First-principles data

A Cl atom (bonded to Ti; Cl-Ti 2.17 Å) of intact adsorbed TiCl4 on fluorinated monoclinic HfO2(001), with 7.6 bridging F per nm² (coverage 0.95 per nm²) was studied in PBEsol ΔSCF on r2SCAN+rVV10 geometries (remark: its lab check passed, but had no case like this; one of several forms of this termination; the surface is metastable, as it has a lower form), where its Cl 2p3/2 BE (vs. E_vac of the adsorbate-free surface, one-point calibration to experiment) equals 204.76 eV.